formula  system  method  remark  result
non-crystalline Si3N4 with surface concentrations [NH2] = 4.3 nm⁻² and [NH] = 4.3 nm⁻²  etch step (*N)2SiF2 + HF(g) + H2O(g) → (*N)SiF3 + *NH + H2O(g) (HF breaking the Si-N back bond, with H2O as the proton's relay; once the site has reacted with 1 HF), Si site, starting coordination 2 F (1.59, 1.60 Å) + 2 N (1.71, 1.73 Å), rupture of the 1.71 Å bond, lateral cell area 1.16 nm²  HSE06-D3(BJ)//r2SCAN+rVV10  not checked against measurements; a better way to the gas may need less; its edge-sharing tetrahedra may be unusually reactive; one patch of a glass that a learned potential made; one site of one small amorphous model; the surface is metastable, as it has a lower form  desorption energy of the gas-phase product 0.41 eV
hydroxylated α-quartz SiO2(0001) (9.7 geminal silanols/nm²)  etch step (*O)2SiF2 + HF(g) + MeOH(g) → (*O)SiF3 + *OH + CH3OH(g) (HF breaking the Si-O back bond, with MeOH as the proton's relay), cell area 1.44 nm²  RPBE//r2SCAN+rVV10  not checked against measurements; a better way to the gas may need less  desorption energy of the gas-phase product -0.08 eV
GaN(0001), with OH on three in four of the top Ga atoms and H2O on the rest  etch step *Ga + *OH + HBr(g) → *Ga-Br + H2O(g) (HBr turning OH into H2O), 1.05 nm² cell  RPBE//r2SCAN+rVV10  not checked against measurements; a better way to the gas may need less; other bonds change too; the polar slab has an unscreened field; the surface is metastable, as it has a lower form  product desorption energy -0.62 eV
F-Ge(110) surface with each top Ge atom singly terminated  etch step (*Ge)GeF3 + *Ge-F → *Ge + *Ge + GeF4(g) (GeF4 leaving, with a neighbour's F; once the site has reacted with 2 F2), cell area 1.36 nm²  rev-vdW-DF2//r2SCAN+rVV10  r2SCAN+rVV10 missed its lab check on desorption; a better way to the gas may need less; may include the relief of strain in an etched pit; other bonds change too  desorption energy of the gas-phase product -0.28 eV
non-crystalline AlOF  ligand transfer F* + SiBr4 → Br* + SiFBr3, which hands Br to a top Al atom (originally bonded to 4 F and 2 O), 1.39 nm² supercell  r2SCAN+rVV10  not checked against measurements; includes a rearrangement after desorption; one site of one small amorphous model; the starting site has a lower form  product desorption energy -0.13 eV
sphalerite-type ZnS(110), clean surface  etch step *SH + *SH → *S + H2S(g) (H2S forming from SH and a neighbouring SH; once the site has reacted with 2 HF), 1.22 nm² supercell  ωB97M-V//r2SCAN+rVV10  not checked against measurements  product desorption energy 0.66 eV
bare cubic TaN(100), distorted  etch step *NH2 + *NH → *N + NH3(g) (NH3 forming from NH2 and a neighbouring NH; once the site has reacted with 3 HCl), 1.54 nm² supercell  r2SCAN+rVV10  not checked against measurements; a better way to the gas may need less; other bonds change too; the ideal slab's distortion is peculiar to this cell; the reference surface relaxed to a lower form  product desorption energy 2.05 eV
Si(100)-(2×1), with one NH2 and one H on each dimer, and every NH2 on the same side of the row  etch step (*Si)2(*SiH)Si(NH2) + HF(g) + HF(g) → (*Si)(*SiH)SiF(NH2) + *SiH + HF(g) (HF breaking the Si-Si back bond, with a second HF as the proton's relay), 1.18 nm² cell  RPBE//r2SCAN+rVV10  not checked against measurements; a better way to the gas may need less  desorption energy of the gas-phase product 0.17 eV
Al2O3(1-102) (α phase, clean surface)  etch step *OH + *OH → *O + H2O(g) (H2O forming from OH and a neighbouring OH; once the site has reacted with 2 HBr), cell area 1.22 nm²  rev-vdW-DF2//r2SCAN+rVV10  not checked against measurements; includes a rearrangement after desorption  desorption energy of the gas-phase product 1.45 eV
WO3(001) (monoclinic phase, bare surface)  etch step *OH + *OH → *O + H2O(g) (H2O forming from OH and a neighbouring OH; once the site has reacted with 2 HF), 1.08 nm² supercell  rev-vdW-DF2//r2SCAN+rVV10  not checked against measurements; a better way to the gas may need less  product desorption energy 2.05 eV
Si2N2O (amorphous, surface groups per nm²: 1.7 NH2, 3.4 OH, 3.4 NH)  etch step (*O)SiF3 + HCl(g) → *OH + SiClF3(g) (HCl breaking the last Si-O back bond; once the site has reacted with 2 HF; the site also has a dative bond to *NH2), at the Si that loses its 1.77 Å bond, starting from F at 1.64, 1.64, 1.67 Å, N at 1.75 Å and O at 1.77 Å, 1.18 nm² surface cell  rev-vdW-DF2//r2SCAN+rVV10  not checked against measurements; includes a rearrangement after desorption; its edge-sharing tetrahedra may be unusually reactive; one patch of a glass that a learned potential made; one site of one small amorphous model; the by-product is still bonded; the reference surface relaxed to a lower form; the surface is metastable, as it has a lower form  desorption energy of the gas-phase product -0.19 eV
diamond(111) fully terminated by H, one per top-layer C atom  etch step (*C)3CH + O(g) → (*C)3C• + OH(g) (O• taking H), 0.88 nm² supercell  HSE06-D3(BJ)//r2SCAN+rVV10 with a ωB97M-V cluster correction  not checked against measurements; other bonds change too  product desorption energy 4.43 eV
hydroxylated monoclinic ZrO2(-111), with 2.3 terminal OH, 2.3 bridging OH and 2.3 H2O per nm²  reaction O-H* + Zr(NMe2)4 → O-Zr(NMe2)3* + HNMe2 (first ligand exchange), 1.33 nm² cell  RPBE//r2SCAN+rVV10  not checked against measurements; includes a rearrangement after desorption; other bonds change too  desorption energy of the gaseous product -0.74 eV
Nb(110) whose terrace holds 0.8 F atoms per nm²  etch step *NbO + *F → NbOF(g) (the Nb is an adatom, and takes F from the terrace), 1.23 nm² supercell  RPBE//r2SCAN+rVV10  not checked against measurements; the open-shell product is less sure  product desorption energy 4.07 eV
unpassivated IrO2(110) surface  etch step *OH + *OH → *O + H2O(g) (H2O forming from OH and a neighbouring OH; once the site has reacted with 2 HCl), 1.20 nm² supercell  RPBE//r2SCAN+rVV10  not checked against measurements; a better way to the gas may need less; a structure isn't fully relaxed; its electronic state is in doubt  product desorption energy 1.23 eV